Calculated properties

gaseous CF3OCH3, name: methyl trifluoromethyl ether by G0W0@ωB97X-D3(BJ)//ωB97X-D3(BJ) (remark: not checked against measurements) -> binding energy of the occupied level numbered 15 from the HOMO, degenerate sets counted once 41.5 eV
gaseous Si(OH)3(OEt), name: ethoxytrihydroxysilane by G0W0@ωB97X-D3(BJ)//ωB97X-D3(BJ) (remark: not checked against measurements) -> binding energy of the occupied level numbered 15 from the HOMO, degenerate sets counted once 20.9 eV, binding energy of the occupied level numbered 16 from the HOMO, degenerate sets counted once 24.2 eV, binding energy of the occupied level numbered 17 from the HOMO, degenerate sets counted once 31.3 eV, binding energy of the occupied level numbered 18 from the HOMO, degenerate sets counted once 32.3 eV